DFT results

GGA-PBEsol run on Ni6GeSi in P4/mmm, Al_{Ni} defect (next to 8 Ni and 4 Si), dopant: Al, 4.17% finished: density of states within about 0.4 eV of the Fermi level = 0.504 states/eV per atom
PBE+D3(BJ) run on W2Ta2S7Se in P3m1 finished: density of states within about 0.4 eV of the Fermi level = 0.324 states/eV per atom
LAK run on NbMoS4 in P-6m2 (remark: doubtful) finished: density of states within about 0.4 eV of the Fermi level = 0.347 states/eV per atom
GGA-PBEsol run on Pd3PtGe2Si2 in Pm, Sn_{Ge} defect (site 1 of 2), dopant: Sn, 12.5% finished: density of states within about 0.4 eV of the Fermi level = 0.276 states/eV per atom
RPBE run on Cu4ScY3 in Im-3m finished: density of states within about 0.4 eV of the Fermi level = 0.769 states/eV per atom
revPBE run on In2Zn in I4/mcm, Cd_{Zn} defect, dopant: Cd, 25% finished: density of states within about 0.4 eV of the Fermi level = 0.437 states/eV per atom
GGA-PBEsol run on Bi4KRb in I-4m2 finished: density of states within about 0.4 eV of the Fermi level = 0.514 states/eV per atom, energy of mixing from KBi2 and RbBi2 in the Fd-3m structure = 1.398 meV/atom
GGA-PBEsol run on Hf3Al4C6 in R-3m, Sn_{Al} defect (site 1 of 2), dopant: Sn, 25% finished: density of states within about 0.4 eV of the Fermi level = 0.082 states/eV per atom
DFT-LDA run on Cu2YLaSb4 in P4mm, Zr_{La} defect, substituted fraction x = 1/4 finished: density of states within about 0.4 eV of the Fermi level = 0.260 states/eV per atom
DFT-LDA run on Sn3Si in P1 finished: density of states within about 0.4 eV of the Fermi level = 0.239 states/eV per atom
GGA-PBEsol run on SnGaIn2Ag12 in I4/mmm finished: density of states within about 0.4 eV of the Fermi level = 0.300 states/eV per atom, energy of mixing from Ag6InSn and Ag6InGa in the P4/mmm structure = 3.671 meV/atom
GGA-PBEsol run on AgLaSb2 in P4/nmm, V_{Ag} (q = 0) defect, 32-site supercell (remark: doubtful) finished: density of states within about 0.4 eV of the Fermi level = 0.346 states/eV per atom
GGA-PBEsol run on TaRuBa2O6 in P4/mmm finished: density of states within about 0.4 eV of the Fermi level = 0.307 states/eV per atom, spin polarisation near the Fermi level = -19.36 %, largest spin moment on one atom = 0.701 μB
DFT-LDA run on NiCoSi4 in R-3m finished: density of states within about 0.4 eV of the Fermi level = 0.179 states/eV per atom
GGA-PBE run on ZrCo2Si2 in I4/mmm, V_{Co} (q = 0) defect, 25-site supercell finished: density of states within about 0.4 eV of the Fermi level = 0.581 states/eV per atom
AM05 run on SnBiPt2 in P-6m2 finished: density of states within about 0.4 eV of the Fermi level = 0.413 states/eV per atom
r2SCAN+rVV10 run on NbSn2TiS8 in P3m1 finished: density of states within about 0.4 eV of the Fermi level = 0.218 states/eV per atom
revPBE run on Ta2TeS3, two-dimensional crystal (remark: doubtful) finished: density of states within about 0.4 eV of the Fermi level = 0.621 states/eV per atom
r2SCAN meta-GGA run on Sn2Cu3Ag3 in Pmm2, -0.75% biaxial strain in the (100) plane, indexed on the ordered cell finished: density of states within about 0.4 eV of the Fermi level = 0.241 states/eV per atom
r2SCAN meta-GGA run on Ru2CoNi in Pmmm, Fe substituting for Ru, 25% Fe finished: density of states within about 0.4 eV of the Fermi level = 1.056 states/eV per atom, spin polarisation near the Fermi level = -1.31 %, net spin moment of the cell = 9.656 μB, largest spin moment on one atom = 3.148 μB
AM05 run on Pd2As in P-62m, Ge substituting for As (site 1 of 2), 11.1% Ge finished: density of states within about 0.4 eV of the Fermi level = 0.483 states/eV per atom
optB88-vdW run on NbMoS2Se2 in P3m1, neutral S vacancy (next to 3 Mo), 24-atom cell finished: density of states within about 0.4 eV of the Fermi level = 0.467 states/eV per atom
GGA-PBE run on Ru3IrO8 in C2/m, neutral O vacancy (site 3 of 3), 24-atom cell finished: density of states within about 0.4 eV of the Fermi level = 0.594 states/eV per atom
GGA-PBE run on Mo3W in P4/mmm, Nb_{W} defect, +1.5% equibiaxial strain parallel to (001), Nb doping level 12.5% finished: density of states within about 0.4 eV of the Fermi level = 0.575 states/eV per atom
GGA-PBEsol run on SnVNb2O8 in Imm2 finished: density of states within about 0.4 eV of the Fermi level = 0.408 states/eV per atom, spin polarisation near the Fermi level = 45.40 %, largest spin moment on one atom = 1.875 μB
GGA-PBEsol run on CuZrSi2 in P4/nmm, Zr_{Cu} (q = 0) defect, 32-site supercell finished: density of states within about 0.4 eV of the Fermi level = 0.351 states/eV per atom
SCAN run on WTiO4 in Pmmm finished: density of states within about 0.4 eV of the Fermi level = 0.446 states/eV per atom
GGA-PBEsol run on B2 LuMg in Pm-3m, V_{Lu} (q = 0) defect, 32-site supercell finished: density of states within about 0.4 eV of the Fermi level = 0.971 states/eV per atom
WC run on fluorite-type CuAl2, Mn_{Cu} defect, substituted fraction x = 1/8 finished: density of states within about 0.4 eV of the Fermi level = 0.375 states/eV per atom, spin polarisation near the Fermi level = -1.28 %, net spin moment of the cell = 1.663 μB, largest spin moment on one atom = 1.627 μB
AM05 run on CSi5 in Amm2 finished: density of states within about 0.4 eV of the Fermi level = 0.110 states/eV per atom
GGA-PBE run on ZrHfCN in P4/mmm finished: density of states within about 0.4 eV of the Fermi level = 0.225 states/eV per atom
GGA-PBEsol run on TaGe2 in P3212 finished: density of states within about 0.4 eV of the Fermi level = 0.321 states/eV per atom